{"formula": "amorphous-phase In2O3", "case": "O atom (of those within 4 Å) whose 1s level changes most at an O vacancy (charge +2)", "xc": "r2SCAN with half a core hole", "remark": "such values missed their lab check; a learned potential made the glass; some sites aren't minima in HSE06; some sites include a lasting rearrangement of the glass", "avg. O K-edge XAS ΔE_onset (29 sites, ref. same atom without defect) [eV]": -0.21, "O K-edge XANES onset shift vs. the same atom without the defect (min of 29 sites) [eV]": -0.86, "maximum signed shift among 29 sites of the O K-edge NEXAFS onset from that of the same atom in the defect-free cell [eV]": 0.31, "SD (1σ) of the shift in O K-edge XANES onset energy over 29 sites [eV]": 0.32, "mean O K-edge threshold shift with respect to the defect-free structure at the same site, 17 sites bonded to 3 In [eV]": -0.20, "mean O K-edge threshold shift with respect to the defect-free structure at the same site, 11 sites bonded to 4 In [eV]": -0.26}
{"formula": "amorphous indium gallium zinc oxide with an atomic ratio of In:Ga:Zn = 1:3:2", "case": "O atom (neighbours Ga at 1.87 Å (which has 4 O), Zn at 1.88 Å (3 O), In at 2.07 Å (5 O); 3.83 Å from the defect) at an O vacancy (charge 0; the missing O was bonded to 2 In, 1 Ga and 1 Zn; nearest metals In at 1.8 Å, Zn at 1.9 Å, In at 2.3 Å, Zn at 3.2 Å and Ga at 3.2 Å)", "xc": "r2SCAN with half a core hole", "remark": "such values missed their lab check; a learned potential made the glass; includes a lasting rearrangement of the glass", "change in oxygen K-edge X-ray absorption onset energy from that of the same atom without the defect [eV]": -0.28, "shift in the center of gravity of the O K-edge absorption relative to the same atom without the defect [eV]": 0.31}
{"formula": "amorphous indium gallium zinc oxide with an atomic ratio of In:Ga:Zn = 3:1:1", "case": "O atom (of a hydroxyl; neighbours Ga at 1.92 Å (which has 6 O), Zn at 2.03 Å (5 O), In at 2.59 Å (6 O); H at 0.984 Å; 0.98 Å from the defect) at interstitial H (charge +1; as a hydroxyl; nearest metals Ga at 2.4 Å, Zn at 2.4 Å, Zn at 2.7 Å, In at 3.0 Å and In at 3.2 Å)", "xc": "r2SCAN with a full core hole", "remark": "such values missed their lab check; a learned potential made the glass", "change in oxygen K-edge X-ray absorption onset energy from that of the same atom without the defect [eV]": 1.93, "shift in the center of gravity of the O K-edge absorption relative to the same atom without the defect [eV]": 0.90}
{"formula": "amorphous In-Zn-O with In:Zn = 1:1", "case": "O atom (neighbours Zn at 1.95 Å (which has 4 O), In at 2.07 Å (5 O), In at 2.13 Å (5 O); 3.56 Å from the defect) at an O vacancy (charge 0; the missing O was bonded to 1 In and 3 Zn; nearest metals In at 1.5 Å, Zn at 1.9 Å, Zn at 2.2 Å, Zn at 2.9 Å and Zn at 3.3 Å)", "xc": "LAK with a full core hole on r2SCAN geometries", "remark": "such values missed their lab check; a learned potential made the glass", "change in oxygen K-edge X-ray absorption onset energy from that of the same atom without the defect [eV]": -0.44, "shift in the center of gravity of the O K-edge absorption relative to the same atom without the defect [eV]": -0.06}
{"formula": "amorphous Ga-Zn oxide (Ga:Zn = 1:1)", "case": "O atom (neighbours Ga at 1.82 Å (which has 4 O), Ga at 1.90 Å (3 O), Zn at 1.96 Å (4 O); 3.5 Å from the defect) at an O vacancy (charge 0; the missing O was bonded to 3 Ga; nearest metals Ga at 1.5 Å, Ga at 1.9 Å, Ga at 2.1 Å, Zn at 3.2 Å and Zn at 3.6 Å)", "xc": "r2SCAN with half a core hole", "remark": "such values missed their lab check; a learned potential made the glass; includes a lasting rearrangement of the glass", "change in oxygen K-edge X-ray absorption onset energy from that of the same atom without the defect [eV]": -0.55, "shift in the center of gravity of the O K-edge absorption relative to the same atom without the defect [eV]": -0.07}
{"formula": "amorphous In-Ga-O with In:Ga = 1:2", "case": "O atom (of a hydroxyl; neighbours Ga at 1.89 Å (which has 5 O), In at 2.22 Å (6 O); H at 0.995 Å; 0.99 Å from the defect) at interstitial H (charge +1; as a hydroxyl; nearest metals Ga at 2.4 Å, Ga at 2.5 Å, In at 2.6 Å, In at 2.9 Å and In at 3.1 Å)", "xc": "r2SCAN with a full core hole", "remark": "such values missed their lab check; a learned potential made the glass", "change in oxygen K-edge X-ray absorption onset energy from that of the same atom without the defect [eV]": 1.05, "shift in the center of gravity of the O K-edge absorption relative to the same atom without the defect [eV]": 1.22}
{"formula": "amorphous In-Ga-O with In:Ga = 1:5", "case": "O atom (neighbours Ga at 1.90 Å (which has 4 O), Ga at 1.93 Å (4 O), Ga at 1.98 Å (4 O); 3.88 Å from the defect) at an O vacancy (charge +2; the missing O was bonded to 3 Ga; nearest metals Ga at 2.0 Å, Ga at 2.1 Å, Ga at 2.5 Å, In at 3.0 Å and Ga at 3.3 Å)", "xc": "r2SCAN with a full core hole", "remark": "such values missed their lab check; a learned potential made the glass", "change in oxygen K-edge X-ray absorption onset energy from that of the same atom without the defect [eV]": 0.14, "shift in the center of gravity of the O K-edge absorption relative to the same atom without the defect [eV]": -0.17}
{"formula": "amorphous In-Zn-O with In:Zn = 1:2", "case": "O atom (neighbours Zn at 2.03 Å (which has 5 O), In at 2.09 Å (3 O), In at 2.11 Å (5 O), Zn at 2.14 Å (4 O); 2.93 Å from the defect) at an O vacancy (charge 0; the missing O was bonded to 3 In and 1 Zn; nearest metals In at 1.2 Å, Zn at 2.1 Å, In at 2.3 Å, In at 3.1 Å and In at 3.2 Å)", "xc": "r2SCAN with half a core hole", "remark": "such values missed their lab check; a learned potential made the glass; the structure isn't a minimum in HSE06", "change in oxygen K-edge X-ray absorption onset energy from that of the same atom without the defect [eV]": -0.61, "shift in the center of gravity of the O K-edge absorption relative to the same atom without the defect [eV]": 0.06}
{"formula": "amorphous In-Zn-O with In:Zn = 2:1", "case": "O atom (neighbours Zn at 1.88 Å (which has 4 O), In at 2.09 Å (5 O), In at 2.13 Å (6 O); 3.49 Å from the defect) at an O vacancy (charge +2; the missing O was bonded to 3 In; nearest metals In at 2.1 Å, In at 2.5 Å, In at 2.8 Å, Zn at 3.0 Å and Zn at 3.3 Å)", "xc": "r2SCAN with a full core hole", "remark": "such values missed their lab check; a learned potential made the glass; includes a lasting rearrangement of the glass", "change in oxygen K-edge X-ray absorption onset energy from that of the same atom without the defect [eV]": -0.43, "shift in the center of gravity of the O K-edge absorption relative to the same atom without the defect [eV]": -0.14}
{"formula": "amorphous In-Ga-O with In:Ga = 2:1", "case": "O atom (neighbours Ga at 1.95 Å (which has 4 O), In at 2.23 Å (6 O), In at 2.24 Å (5 O), In at 2.35 Å (6 O); 2.42 Å from the defect) at an O vacancy (charge 0; the missing O was bonded to 2 In and 1 Ga; nearest metals In at 1.9 Å, In at 2.1 Å, Ga at 2.2 Å, In at 3.6 Å and In at 3.6 Å)", "xc": "LAK with a full core hole on r2SCAN geometries", "remark": "such values missed their lab check; a learned potential made the glass; it may ionize in a larger cell", "change in oxygen K-edge X-ray absorption onset energy from that of the same atom without the defect [eV]": -0.53, "shift in the center of gravity of the O K-edge absorption relative to the same atom without the defect [eV]": -0.20}
{"formula": "amorphous indium gallium zinc oxide with an atomic ratio of In:Ga:Zn = 2:3:1", "case": "O atom (of a hydroxyl; neighbours Ga at 1.89 Å (which has 4 O), Ga at 2.11 Å (5 O); H at 0.971 Å; 0.97 Å from the defect) at interstitial H (charge +1; as a hydroxyl; nearest metals Ga at 2.4 Å, Ga at 2.5 Å, Ga at 3.2 Å, Ga at 3.2 Å and In at 3.5 Å)", "xc": "LAK with a full core hole on r2SCAN geometries", "remark": "such values missed their lab check; a learned potential made the glass; includes a lasting rearrangement of the glass", "change in oxygen K-edge X-ray absorption onset energy from that of the same atom without the defect [eV]": 1.31, "shift in the center of gravity of the O K-edge absorption relative to the same atom without the defect [eV]": 0.67}